First-principles data

[DFT (r2SCAN)] Ge3Sn4 [#161]: density of electronic states g(E) within roughly 0.4 eV on either side of the Fermi level = 0.407 states/eV per atom, structural energy difference relative to the P-3m1 form = -2.11 meV atom⁻¹
[HSE06+D3(BJ)] SnNbMo2S8 [#187]: density of electronic states g(E) within roughly 0.4 eV on either side of the Fermi level = 0.178 states/eV per atom
[HSE12] Ge3Bi2Te6 [#160], +1.5% uniaxial strain along [11-20]: density of electronic states g(E) within roughly 0.4 eV on either side of the Fermi level = 0.139 states/eV per atom
[rev-vdW-DF2] W3NbS6Te2 [Imm2], on the lattice of W3VS6Te2: density of electronic states g(E) within roughly 0.4 eV on either side of the Fermi level = 0.309 states/eV per atom
[DFT-PBEsol] PdPt3Se8 [R-3], +1.6% biaxial strain in the (0001) plane: density of electronic states g(E) within roughly 0.4 eV on either side of the Fermi level = 0.600 states/eV per atom, E_strain = 4.502 meV atom⁻¹, avg. in-plane stress (+ = tension) = 2.263 GPa
[SCAN] LiScPdGe [#93]: density of electronic states g(E) within roughly 0.4 eV on either side of the Fermi level = 0.449 states/eV per atom
[LAK] WNb3Se8 [P-6m2]: density of electronic states g(E) within roughly 0.4 eV on either side of the Fermi level = 0.553 states/eV per atom
[DFT (r2SCAN)] Zr4HfTaMo2C8 [#12], +1% biaxial strain in the (001) plane: density of electronic states g(E) within roughly 0.4 eV on either side of the Fermi level = 0.335 states/eV per atom, E_strain = 4.082 meV atom⁻¹, avg. in-plane stress (+ = tension) = 5.496 GPa
[DFT (r2SCAN)] NbMo2O6 [#136], -1.5% biaxial strain in the (100) plane: density of electronic states g(E) within roughly 0.4 eV on either side of the Fermi level = 0.341 states/eV per atom, E_strain = 4.742 meV atom⁻¹, avg. in-plane stress (+ = tension) = -4.176 GPa
[MGGAC] SrFeRuO6 [#162] (remark: doubtful: the run may have ended in a false, metastable or unconverged electronic or spin state): density of electronic states g(E) within roughly 0.4 eV on either side of the Fermi level = 0.205 states/eV per atom, spin polarisation near the Fermi level = 7.49 %, max. atomic spin moment ms = 2.549 μB
[hybrid DFT (HSE06)] Au2InSeS2 [#9]: density of electronic states g(E) within roughly 0.4 eV on either side of the Fermi level = 0.150 states/eV per atom
[hybrid DFT (HSE06)] ScZr2NbC4 [#2]: density of electronic states g(E) within roughly 0.4 eV on either side of the Fermi level = 0.117 states/eV per atom